DFT results

orthorhombic Zn2La3Ge2 in Immm, No. 71
functional: DFT (r2SCAN)
compression modulus: 65 GPa